Task: estimate the SevenNet-l3i5 (machine-learned potential) result for a Ca_Ti center in TiCr2 in Fd-3m, cubic (1 in 8).
Answer: ΔE_sub 2.6 eV

Task: estimate the PBEsol+D3(BJ) result for SrCaNI (11-20) in R-3m, rhombohedral (5.8 Å film) (remark: doubtful: it includes the strain energy of another functional's geometry).
Answer: surface energy σ 1.1 J m-2

Q: What does r2SCAN+SOC give for the (001) surface of SnGe2 in Cmcm (6.9 Å film, hydrogen-capped)?
A: The calculated E_g is 0.0 eV.

Q: What does GGA-PBEsol give for a Rh_Sn center in CuAl2-type iron distannide (1 in 16) (remark: not the ground state)?
A: The lattice constant a is 6.427 Å, the unit-cell edge length c is 5.157 Å, the average distance from the dopant site to its 15 nearest neighbors is 3.075 Å and the volume change per atom is -2.063 %.

Q: What does GGA-PBEsol give for a Ga_Si center (site 2 of 2) in ZrTiPt2Si2 in P-4m2, tetragonal (1 in 8) (remark: doubtful: the moment doesn't fit the electron count, so bands are partly filled on this k-mesh)?
A: The total spin moment m_s of the cell is 0.663 μ_B and the maximum site-projected spin moment is 0.148 μ_B.

Task: estimate the HISS result for BeY3CrS7 in P63, hexagonal (remark: not the ground state).
Answer: calculated largest energy gap near the Fermi level 2.329 eV, calculated highest occupied to lowest unoccupied eigenvalue gap 2.329 eV and maximum site-projected spin moment 2.958 μ_B

Q: What does r²SCAN give for an ultrathin sheet of SnO2 (tin dioxide) in P-3m1, trigonal (3 layers)?
A: The conduction-band effective mass is 0.29 m₀.

Task: estimate the PET-OMAD-S (machine-learned potential) result for Sn4HfZr3S12 in Pm.
Answer: bulk modulus B 30 GPa

Task: estimate the HSE result for NbWMo2 (100) in Immm, orthorhombic (11.1 Å film) (remark: doubtful: it includes the strain energy of another functional's geometry).
Answer: surface energy σ 3.8 J m-2

Task: estimate the r2SCAN+D3(BJ) result for Nb2WS6 in C2/m, monoclinic.
Answer: average distance d_avg from S to the 3 nearest atoms 2.463 Å

Task: estimate the GGA-PBEsol result for a thin (100)-oriented layer of TlCu3Se2 (about 14 Å thick, with S for the outermost Se).
Answer: mean NN distance 2.499 Å, thickness t measured between outermost atomic centres 11.94 Å and distance from a substituent to the closest unsubstituted atom of the slab 2.291 Å

Q: What does GGA-PBEsol give for MgYSc in P4/nmm, tetragonal?
A: The V/N is 26 Å³ per atom.